Calculations on a neutral Ga vacancy in GaAl$_{3}$N$_{4}$ (gallium aluminum nitride) [P3m1, trigonal] (+3% biaxial (0001) strain, 32-atom supercell, elemental reference states) with LDA (remark: doubtful: it includes the strain energy of another functional's geometry) yield an E$_{f}$ of 7.65 eV.
With rVV10, we obtain for an isolated sheet of BAs [Fmm2, orthorhombic] (4 layers thick) an E$_{vac}$ − E$_{VBM}$ of 4.68 eV.
With PBE, we obtain for ZnP$_{2}$O$_{6}$ [C2/c, monoclinic] a closest atom–atom distance of 1.503 Å.
Calculations on a neutral Ir vacancy in TiIrO4 [Cmmm] (24-atom cell, from the pure elements) with PBE yield an E$_{f}$ of 3.12 eV.
With r²SCAN0, we obtain for Ba$_{4}$Si$_{3}$GeO$_{12}$ [P1, triclinic] a calculated band-gap energy of 7.07 eV.
Calculations on the hexagonal close-packed Ti (0001) surface (4.6-Å-thick slab) with PW91 (remark: doubtful: it includes the strain energy of another functional's geometry) yield a specific surface energy of 1.83 J/m^2. Measurements on Ti (P63/mmc) find a mean surface energy of 1.7 J/m².
Calculations on the L12 Au$_{3}$Cu (111) surface (9.2-Å-thick slab) with SCAN (remark: doubtful: it includes the strain energy of another functional's geometry) yield a specific surface energy of 0.96 J/m^2.
With r2SCAN, we obtain for the (11$\bar{2}$0) face of InGa$_{2}$Al$_{2}$Sb$_{5}$ (indium gallium aluminum antimonide) [R3m, rhombohedral] (6.7-Å-thick slab) (remark: doubtful: it includes the strain energy of another functional's geometry) a specific surface energy of 0.58 J/m^2.
Calculations on AuBeSb (gold beryllium antimonide) [P6$_{3}$mc, hexagonal] with PBEsol yield a cell parameter a of 4.342 Å, a lattice parameter c of 7.202 Å, a theoretical density of 9.254 g cm⁻³, a nearest-neighbor distance averaged over all atoms of 2.458 Å and a closest atom–atom distance of 2.426 Å.
Calculations on the (100) surface of Sr2HfSnO6 [I4/m] (11.4 Å film) with SevenNet-l3i5 (machine-learned potential) yield a specific surface energy of 1.11 J/m^2.
Calculations on a neutral N vacancy (next to 3 Al, 1 In and 2 Sc) in ScInAl2N4 [P2/m] (32-atom cell) with PBEsol yield a mean radial shift ⟨Δr⟩ of the defect's first neighbours (negative if inward) of 0.052 Å and a max. displacement of host atoms of 0.285 Å.
Calculations on Si incorporated on the Al sublattice (site 2 of 2) in ScAlN$_{2}$ (scandium aluminum nitride) [C2/m, monoclinic] (1 out of 6) with PBEsol (remark: doubtful: it includes the strain energy of another functional's geometry) yield a substitution energy of 1.77 eV.
With PBEsol, we obtain for intermetallic Ni$_{2}$CuZn [Fm$\bar{3}$m, cubic] a cell parameter a of 5.627 Å.
Calculations on the Pd$_{2}$GeSi (110) surface [P4/mmm, tetragonal] (4.3-Å-thick slab) with PBE yield a specific surface energy of 0.64 J/m^2.
Calculations on the (110) face of MgO (magnesium oxide) [Fm$\bar{3}$m, cubic] (9.0-Å-thick slab) with PBE+D3 yield an E$_{vac}$ − E$_{VBM}$ of 4.68 eV. In the lab, MgO (Fm-3m) shows an ionisation energy of 6.7 eV (MIES).
Calculations on MgV$_{2}$O$_{6}$ (magnesium vanadium oxide) [C2/m, monoclinic] with LDA yield a closest atom–atom distance of 1.664 Å.